ωB97M-V/SMD//B3LYP-D4 with no outer waters predicts that the aqueous complexation reaction [Y(H₂O)₈]³⁺ + HO₂⁻ = [Y(HO₂)(H₂O)₆]²⁺ + 2 H₂O (ligand, in any protonation state: peroxide) (remark: this method missed its lab check; the method's mean absolute error on like measurements is 8.1 log units) has a log10 of the binding constant at 25 °C of 13.9 and a standard Gibbs energy of reaction at 25 °C of -79.3 kJ/mol.

LC-ωPBE-D3(BJ)/SMD//B3LYP-D4 with no outer waters gives the reaction [Ag(H₂O)₅]⁺ + C₃H₃N₂⁻ ⇌ [Ag(C₃H₄N₂)(OH)] + 4 H₂O in aqueous solution (ligand, in any protonation state: pyrazole) (remark: the same calculation in ωB97M-V/SMD missed its lab check; the method's mean absolute error on like measurements is 8.8 log units; a structure keeps a stray imaginary mode) a log10 of the binding constant at 25 °C of 18.2.

ωB97M-V/SMD//B3LYP-D4 with no outer waters predicts that aqueous complex formation ([Pt(H₂O)₄]^2+ + C₅H₇O₂^- = [Pt(C₅H₇O₂)(H₂O)₂]^+ + 2 H₂O) (ligand, in any protonation state: acetylacetonate) (remark: this method missed its lab check; the method's mean absolute error on like measurements is 8.1 log units) has a log10 of the binding constant at 25 °C of 28.1 and a standard Gibbs energy of reaction at 25 °C of -160.3 kJ/mol.

ωB97M-V/SMD//B3LYP-D4 with no outer waters gives the aqueous equilibrium [Ba(H2O)9]²⁺ + C2H6O7P2²⁻ ⇌ [Ba(C2H6O7P2)(H2O)6] + 3 H2O (ligand, in any protonation state: 1-hydroxyethane-1,1-diphosphonate) (remark: this method missed its lab check; the method's mean absolute error on like measurements is 8.1 log units) a log10 of the binding constant at 25 °C of 9.1 and a standard Gibbs energy of reaction at 25 °C of -52.1 kJ/mol.

ωB97M-V/SMD//B3LYP-D4 with 12 explicit outer waters gives the binding of NO₃⁻ to [Ru(NO₃)₂(H₂O)₄]⁺ in water to form [Ru(NO₃)₃(H₂O)₃] and H₂O (ligand, in any protonation state: nitrate) (remark: this method missed its lab check; the method's mean absolute error on like measurements is 1.8 log units) a log10 of the binding constant at 25 °C of 3.6 and a standard Gibbs energy of reaction at 25 °C of -20.5 kJ/mol.

r2SCAN-D4/SMD//B3LYP-D4 with no outer waters gives the reaction [Zn(H₂O)₆]²⁺ + NCS⁻ ⇌ [Zn(NCS)(H₂O)₅]⁺ + H₂O in aqueous solution (ligand, in any protonation state: thiocyanate) (remark: the same calculation in ωB97M-V/SMD missed its lab check; the method's mean absolute error on like measurements is 8.8 log units) a log10 of the binding constant at 25 °C of 6.0.

LC-ωPBE-D3(BJ)/SMD//B3LYP-D4 with no outer waters predicts that the formation of the neutral aqueous complex [FeF₂(H₂O)₄] from [FeF(H₂O)₅]⁺ and F⁻ with release of H₂O (remark: the same calculation in ωB97M-V/SMD missed its lab check; the method's mean absolute error on like measurements is 8.8 log units) has a log10 of the binding constant at 25 °C of 12.0.

ωB97M-V/SMD//B3LYP-D4 with no outer waters gives the aqueous equilibrium [Ru(H2O)6]³⁺ + C2H4O7P2⁴⁻ ⇌ [Ru(C2H5O7P2)(OH)(H2O)3]⁻ + 2 H2O (ligand, in any protonation state: 1-hydroxyethane-1,1-diphosphonate) (remark: this method missed its lab check; the method's mean absolute error on like measurements is 8.1 log units) a log10 of the binding constant at 25 °C of 53.1 and a standard Gibbs energy of reaction at 25 °C of -303.2 kJ/mol.

LC-ωPBE-D3(BJ)/SMD//B3LYP-D4 with no outer waters predicts that the displacement of H₂O from [Ga(NH₃)₅(H₂O)]³⁺ by NH₃ to form [Ga(NH₃)₆]³⁺ in aqueous solution (remark: the same calculation in ωB97M-V/SMD missed its lab check; the method's mean absolute error on like measurements is 8.8 log units) has a log10 of the binding constant at 25 °C of 5.0.

LC-ωPBE-D3(BJ)/SMD//B3LYP-D4 with no outer waters gives the aqueous equilibrium [MoF5(H2O)]²⁻ + F⁻ ⇌ [MoF6]³⁻ + H2O (remark: the same calculation in ωB97M-V/SMD missed its lab check; the method's mean absolute error on like measurements is 8.8 log units) a log10 of the binding constant at 25 °C of 7.5.

r2SCAN-D4/SMD//B3LYP-D4 with 12 explicit outer waters predicts that the reaction [Co(H₂O)₆]²⁺ + C₃H₃N₂⁻ ⇌ [Co(C₃H₄N₂)(OH)(H₂O)₄]⁺ + H₂O in aqueous solution (ligand, in any protonation state: pyrazole) (remark: the same calculation in ωB97M-V/SMD missed its lab check; the method's mean absolute error on like measurements is 1.9 log units) has a log10 of the binding constant at 25 °C of 9.2.

ωB97M-V/C-PCM//B3LYP-D4 with no outer waters gives the formation of the neutral complex [Mg(C₃H₂O₄)(H₂O)₄] from [Mg(H₂O)₆]²⁺ and C₃H₂O₄²⁻ with release of 2 H₂O in aqueous solution (ligand, in any protonation state: malonate) (remark: the same calculation in ωB97M-V/SMD missed its lab check) a log10 of the binding constant at 25 °C of 17.7.